Computed values

Crystal  Case  Theory  Remark  Net Bader charge on the adsorbate [e]  Work function change on adsorption [eV]  Highest harmonic wavenumber of the adsorbate [cm-1]
NH3 on EtCp-precovered Ru(0001) (1.9 EtCp/nm²)  surface cell area 1.59 nm²  rev-vdW-DF2  -  0.11  -0.24  3439
MoO(C6H6) adsorbed on Mo(110) precovered with 10.7 O per nm²  1.12 nm² cell  rev-vdW-DF2  the layer rearranges into a higher form than its reference, and a lower one may exist; the layer has a lower arrangement that the search missed  -0.30  -1.22  3132
Si2H6 adsorbed on the Rh(111) surface with 1.9 preadsorbed acetylacetonate ligands per nm²  1.57 nm² cell, acac: acetylacetonate  rev-vdW-DF2  an adsorbed state may be short-lived; only a state on top of the layer, and a chemisorbed one may have been missed; it may split as it lands  0.01  0.11  2173